Computed values

According to LDA, NbO5Ta (Pm, No. 6) (at 4 GPa) (remark: doubtful) has a minimum first-shell distance around Ta of 1.893 Å.